{"formula": "Ti2CrIr", "sg": "Fm-3m", "case": "Rh substituting for Ir, 1 in 8", "xc": "SevenNet-0 (machine-learned potential)", "substitution energy [eV]": 0.5}
{"formula": "La6In2N", "sg": "Fm-3m", "case": "(111) surface, 11.6 Å film", "xc": "r²SCAN+SOC", "N(E) within ~0.2 eV of EF [states/eV per atom]": 1.099}
{"formula": "CdSnWO6(100) surface", "sg": "P42nm", "case": "9.7 Å film", "xc": "r²SCAN+rVV10", "ionization energy [eV]": 7.8}
{"formula": "Ga2Al2NP3(11-20) surface", "sg": "R3m", "case": "7.3 Å film", "xc": "mBEEF", "electron affinity χ [eV]": 3.9}
{"formula": "ZrZn3", "sg": "P63/mmc", "case": "(0001) surface, 4.3 Å film", "xc": "WC", "remark": "doubtful: it includes the strain energy of another functional's geometry", "surface energy γ [J/m^2]": 1.5}
{"formula": "La2MnPt9", "sg": "P4/mmm", "case": "neutral manganese antisite on the platinum site (site 1 of 4), 24-atom cell, from the pure elements", "xc": "DFT-r2SCAN", "remark": "doubtful: it includes the strain energy of another functional's geometry", "formation energy [eV]": -1.1}
{"formula": "In2MnTeO8", "sg": "Cmmm", "xc": "DFT-r2SCAN", "enthalpy of formation [eV per atom]": -1.6}
{"formula": "Ti3In3Al2", "sg": "P-62m", "xc": "PET-OMat-S (machine-learned potential)", "lowest ω_opt(Γ) (< 0 if imaginary) [cm^-1]": 75.59}
{"formula": "Re3MoO12", "sg": "Pmmm", "xc": "SCAN", "N(E) within ~0.4 eV of EF [states/eV per atom]": 0.206}
{"formula": "Pb6SnS3Se4", "sg": "P1", "case": "neutral S-on-Se antisite (site 1 of 4), 28-atom cell", "xc": "DFT-PBEsol", "average outward displacement of the defect's nearest neighbors [Å]": -0.056, "max. displacement of host atoms [Å]": 0.087}
{"formula": "Ga3BAs4", "sg": "P3m1", "case": "neutral hydrogen interstitial, 32-atom cell", "xc": "DFT-r2SCAN", "max. displacement of host atoms [Å]": 0.535}
{"formula": "Cs2Na2Mg3CdSb4", "sg": "Cm", "xc": "DFT-r2SCAN", "volume [Å^3/atom]": 33}
{"formula": "Ba6IrPt", "sg": "R-3", "xc": "r²SCAN+SOC", "N(E) within ~0.2 eV of EF [states/eV per atom]": 0.924}
{"formula": "Sn5As4P(100) surface", "sg": "I4/mmm", "case": "8.0 Å film", "xc": "DFT-r2SCAN", "work function [eV]": 5.0}
{"formula": "Cd3Zn2Se3Te2", "sg": "P1", "xc": "DFT-r2SCAN", "cell length a [Å]": 4.314, "cell parameter along the b axis [Å]": 6.099, "lattice parameter c [Å]": 11.48}
{"formula": "Al2GeTe", "sg": "I-42d", "xc": "BEEF-vdW", "elastic stiffness c33 [GPa]": 77.59, "elastic stiffness c44 [GPa]": 36.26, "ν (Hill average)": 0.251, "polycrystalline longitudinal sound velocity [km s⁻¹]": 4.770, "transverse sound velocity vt of the polycrystalline aggregate [km s⁻¹]": 2.751, "elastic-constant Debye temperature TD [K]": 300.3}
{"formula": "ScSeCl", "sg": "Pmmn", "case": "nanosheet, 1 layer", "xc": "HSE06+D3", "ionization energy [eV]": 6.6}
{"formula": "Zr2Mo3Si4", "sg": "P21/c", "xc": "r²SCAN+SOC", "remark": "doubtful: it includes the strain energy of another functional's geometry", "enthalpy of formation [eV per atom]": -0.7}
{"formula": "NbMoSe4", "sg": "C2/m", "xc": "r²SCAN+D3(BJ)", "enthalpy of formation [eV per atom]": -0.9}
{"formula": "Rh3Cu", "sg": "P-6m2", "case": "neutral missing rhodium atom (next to 3 Cu and 9 Rh), 36-atom cell", "xc": "HISS", "remark": "doubtful: the average over energy may be far from the value at the Fermi level itself, and can even change the other way", "N(E) within ~0.4 eV of EF [states/eV per atom]": 0.871}
{"formula": "CrPd5P", "sg": "P4/mmm", "case": "neutral missing phosphorus atom, 28-atom cell, from the pure elements", "xc": "DFT-HSE06", "remark": "doubtful: it includes the strain energy of another functional's geometry", "formation energy [eV]": 3.3}
{"formula": "stannite Ag2CdGeSe4", "sg": "I-42m", "case": "(100) surface, 8.8 Å film", "xc": "DFT (LDA)", "calculated lowest direct bandgap [eV]": 0.664}
{"formula": "PuOF(100) surface", "sg": "P4/nmm", "case": "9.8 Å film", "xc": "DFT-r2SCAN", "electron affinity χ [eV]": 1.8}
{"formula": "RbAg2Cl3", "case": "(010)-oriented slab, about 8 Å thick (on the ordered crystal's own axes), with Na for the outermost Ag", "xc": "DFT-HSE06", "calculated lowest direct bandgap [eV]": 4.471}